PBEsol ΔSCF on HSE06 geometries gives a Si atom (bonded to 4 O at 1.57 to 1.73 Å; 2.2 Å from the defect's centre; 1.5 Å into the amorphous SiO2 from the interface) at an O vacancy (charge +2; 3.1 Å into the amorphous SiO2 from the interface) in a stack of all-amorphous ZrO2-on-SiO2 stack (remark: atoms' shifts narrowly missed their lab check; one small model of the interface; the frozen core made Si's shifts 12% too large in test molecules) a final-state relaxation component of the silicon 2p photoemission shift from the average line inside the amorphous SiO2 before the defect is introduced of -0.25 eV.